Calculated properties

With optB88-vdW//rev-vdW-DF2, we obtain for Cu(CH3CH(CH2)CH3)* -> Cu* + CH3CH(CH2)CH3* on θ-CuAl2(101), Al/Cu terminated (remark: this method puts whole depositions too far uphill; a bond is so stretched that an adsorbate may be little more than its pieces) a reaction energy with each species adsorbed separately of -0.28 eV. With r²SCAN+rVV10, we obtain for zinc blende ZnO with Li on 8.33% of the cation sites and B on 8.33% of the cation sites (stress-free, one quasi-random Zn40Li4B4O48 cell) an average effective coordination number of O of 3.1 and a mean bond length around O of 1.807 Å.